With HISS, we obtain for Oᵢ in aluminum nitride (spin magnetic moments of 1 and 0 μB in charge states -1 and -2, respectively, metastable in charge state -1) (remark: one charge is never the lowest (negative U); such barriers missed their lab check, and real ones can be far lower) a classical e⁻ capture barrier (CCD curve crossing, q_initial = -1) of 0.47 eV, a Marcus barrier height for electron trapping at the defect with charge -1 of 0.89 eV and a ΔEb for h⁺ capture (Marcus), initial charge state -2 of 0.25 eV. With DFT (r2SCAN), we obtain for La on Hf's site next to interstitial Cu in monoclinic HfO2 (space group P21/c) (net spin 0 μB at charge 0 and 1 μB at charge -1, in a metastable form at charge 0) (remark: one charge is never the lowest (negative U); the host also self-traps holes; such barriers missed their lab check, and real ones can be far lower) a classical barrier for hole capture at charge state -1 (configuration-coordinate diagram) of 2.36 eV. Calculations on the Ge_Si–Hᵢ complex in 4H-silicon carbide (Si site with quasi-cubic stacking, spin magnetic moments of 0 μB in the +1 charge state and 1 μB in the 0 charge state, with the +1 state in a metastable atomic configuration) with hybrid DFT (HSE06) (remark: one charge is never the lowest (negative U); one vibration describes it poorly; such barriers missed their lab check, and real ones can be far lower) yield a classical barrier for hole capture at charge state 0 (configuration-coordinate diagram) of 0.03 eV. With DFT (r2SCAN), we obtain for the Sc_Hf–V_O complex in HZO (space group Pc) (O site, 2 Hf + 2 Zr neighbours at a mean 2.19 Å, net moment 1 μB at charge -2 and 0 μB at charge -3, metastable form at charge -3) (remark: the pair isn't bound at some charges; one charge would lose its carrier to a band; such barriers missed their lab check, and real ones can be far lower) a classical e⁻ capture barrier (CCD curve crossing, q_initial = -2) of 0.29 eV. Calculations on the C_Si–S_Si complex in silicon (spin-polarized, total moment 1 μB at charge state +1 and 0 μB at charge state 0) with hybrid DFT (HSE06) (remark: such barriers missed their lab check, and real ones can be far lower) yield a classical e⁻ capture barrier (CCD curve crossing, q_initial = +1) of 1.17 eV, a Marcus barrier height for electron trapping at the defect with charge +1 of 0.83 eV and a ΔEb for h⁺ capture (Marcus), initial charge state 0 of 0.21 eV. With DFT (r2SCAN), we obtain for Sn_As in gallium arsenide (spin-polarized, total moment 1 μB at charge state 0 and 0 μB at charge state -1) (remark: depends on the cell's size; from an extrapolated curve; such barriers missed their lab check, and real ones can be far lower) a classical e⁻ capture barrier (CCD curve crossing, q_initial = 0) of 0.66 eV and a classical barrier for hole capture at charge state -1 (configuration-coordinate diagram) of 0.05 eV. With DFT (r2SCAN), we obtain for interstitial W in alpha-Al2O3 (space group R-3c) (net spin 0 μB at charge 0 and 1 μB at charge -1) (remark: a lower electronic state was found; one charge is never the lowest (negative U); one vibration describes it poorly; from an extrapolated curve; such barriers missed their lab check, and real ones can be far lower) a classical e⁻ capture barrier (CCD curve crossing, q_initial = 0) of 0.82 eV, a Marcus barrier height for electron trapping at the defect with charge 0 of 0.41 eV and a ΔEb for h⁺ capture (Marcus), initial charge state -1 of 1.35 eV. Calculations on the Li_Zn–Si_Ga complex in IGZO (space group P2/m) (ordered cation arrangement, net magnetization 1 μB (q = +1), 0 μB (q = 0)) with hybrid DFT (HSE06) (remark: such barriers missed their lab check, and real ones can be far lower) yield a classical e⁻ capture barrier (CCD curve crossing, q_initial = +1) of 0.39 eV. With hybrid DFT (HSE06), we obtain for Cl_O in monoclinic zirconia (space group P2₁/c) (O site, CN = 3 (Zr), d_avg = 2.09 Å, M = 1 μB (q = 0), 0 μB (q = -1)) (remark: such barriers missed their lab check, and real ones can be far lower) a classical e⁻ capture barrier (CCD curve crossing, q_initial = 0) of 0.06 eV and a Marcus barrier height for electron trapping at the defect with charge 0 of 0.07 eV. With DFT (r2SCAN), we obtain for Os_Ga in gallium phosphide (spin-polarized, total moment 0 μB at charge state +1 and 1 μB at charge state 0) (remark: from an extrapolated curve; such barriers missed their lab check, and real ones can be far lower) a classical e⁻ capture barrier (CCD curve crossing, q_initial = +1) of 1.18 eV. With hybrid DFT (HSE06), we obtain for As_Zn in zinc oxide (spin-polarized, total moment 1 μB at charge state +2 and 0 μB at charge state +1) (remark: one charge is never the lowest (negative U); one vibration describes it poorly; such barriers missed their lab check, and real ones can be far lower) a classical e⁻ capture barrier (CCD curve crossing, q_initial = +2) of 0.00 eV, a Marcus barrier height for electron trapping at the defect with charge +2 of 0.00 eV, a classical barrier for hole capture at charge state +1 (configuration-coordinate diagram) of 0.01 eV and a ΔEb for h⁺ capture (Marcus), initial charge state +1 of 0.00 eV. Calculations on the As_Ge–C_Ge complex in germanium (spin-polarized, total moment 0 μB at charge state +1 and 1 μB at charge state 0) with DD-r2SCAN (remark: a lower electronic state was found; the pair isn't bound at some charges; one vibration describes it poorly; such barriers missed their lab check, and real ones can be far lower) yield a classical barrier for hole capture at charge state 0 (configuration-coordinate diagram) of 0.10 eV.